DFT results

| Crystal | Case | Functional | Remark | Result |
|---|---|---|---|---|
| clean InAs (110) facet | reaction Zn(CH3)2(g) → ZnCH3* + CH3* (dissociative adsorption; ZnCH3 goes to the As atom and CH3 to the In atom) at two bonded surface atoms (bare In and bare As), 1.57 nm² cell | transition-state theory on ωB97M-V//r2SCAN+rVV10 | r2SCAN+rVV10 missed its lab check on barriers | log10(rate/s⁻¹) per free site from the gas at 1 Torr, 400 °C 3.9; log10(rate/s⁻¹) per free site from the gas at 1 Torr, 550 °C 3.6; log10(rate/s⁻¹) per free site from the gas at 1 Torr, 700 °C 3.4; log10(k/s⁻¹) from the adsorbed state at 400 °C 8.9; log10(k/s⁻¹) from the adsorbed state at 550 °C 9.6; log10(k/s⁻¹) from the adsorbed state at 700 °C 10.1 |
| polar orthorhombic (Pca21) ZrO2 with Al on 6.25% of the cation sites and Ta on 6.25% of the cation sites | (001) film at 0% biaxial strain, one quasi-random Zr28Al2Ta2O64 cell, uniform polarization reversal through the tetragonal structure | HSE06 on r2SCAN+rVV10 geometries | - | calculated VBM–CBM gap (at the transition state) 5.47 eV |